Calculated properties

Within r²SCAN, NbNi2B2 (space group I4/mmm) is found to have a bare plasma frequency ωpl of 4.99 eV, a vF,rms of 4.75 ×10⁵ m/s, a ρ0λ product of 10.3 ×10⁻¹⁶ Ω m², a min. plasma freq. of 4.14 eV, a maximum plasma frequency of 6.34 eV and a best-axis ρλ of 6.72 ×10⁻¹⁶ Ω m².
Y6GeC2Se3 (space group C2/m) was studied in r²SCAN, where its bare plasma frequency ωpl equals 1.57 eV, its vF,rms equals 4.80 ×10⁵ m/s, its ρ0λ product equals 98.7 ×10⁻¹⁶ Ω m², its min. plasma freq. equals 1.35 eV, its maximum plasma frequency equals 1.81 eV and its best-axis ρλ equals 73.5 ×10⁻¹⁶ Ω m².
Within r²SCAN, Zr3CS3 (space group P21/m) is found to have a bare plasma frequency ωpl of 2.31 eV, a vF,rms of 4.16 ×10⁵ m/s, a ρ0λ product of 42.1 ×10⁻¹⁶ Ω m², a min. plasma freq. of 1.08 eV, a maximum plasma frequency of 3.61 eV and a best-axis ρλ of 18.1 ×10⁻¹⁶ Ω m².
Within r²SCAN, DyReB4 (space group Pbam) is found to have a bare plasma frequency ωpl of 2.46 eV, a vF,rms of 3.06 ×10⁵ m/s, a ρ0λ product of 27.1 ×10⁻¹⁶ Ω m², a min. plasma freq. of 1.85 eV, a maximum plasma frequency of 2.88 eV and a best-axis ρλ of 20.4 ×10⁻¹⁶ Ω m².
Ni8Pt2Si (space group C2/m) was studied in r²SCAN, where its bare plasma frequency ωpl equals 4.30 eV, its vF,rms equals 2.95 ×10⁵ m/s, its ρ0λ product equals 10.5 ×10⁻¹⁶ Ω m², its min. plasma freq. equals 3.98 eV, its maximum plasma frequency equals 4.49 eV and its best-axis ρλ equals 8.83 ×10⁻¹⁶ Ω m².
CaInSn (space group P63/mmc) was studied in r²SCAN, where its bare plasma frequency ωpl equals 1.55 eV, its vF,rms equals 4.84 ×10⁵ m/s, its ρ0λ product equals 105 ×10⁻¹⁶ Ω m², its min. plasma freq. equals 1.54 eV, its maximum plasma frequency equals 1.57 eV and its best-axis ρλ equals 104 ×10⁻¹⁶ Ω m².
Mg6AgGa5 (space group Cmmm) was studied in r²SCAN, where its bare plasma frequency ωpl equals 7.76 eV, its vF,rms equals 11.5 ×10⁵ m/s, its ρ0λ product equals 10.1 ×10⁻¹⁶ Ω m², its min. plasma freq. equals 7.48 eV, its maximum plasma frequency equals 8.02 eV and its best-axis ρλ equals 9.62 ×10⁻¹⁶ Ω m².
Within r²SCAN, Cu3Al (space group P4/mmm) is found to have a bare plasma frequency ωpl of 8.48 eV, a vF,rms of 11.2 ×10⁵ m/s, a ρ0λ product of 7.76 ×10⁻¹⁶ Ω m², a min. plasma freq. of 8.43 eV, a maximum plasma frequency of 8.59 eV and a best-axis ρλ of 7.65 ×10⁻¹⁶ Ω m².